formula & symmetry & method & remark & net spin moment [Bohr magnetons per atom] \\
\hline
F4 Na1 Pu1 & P3 & r2SCAN & the magnetic order is undecided & 0.83 \\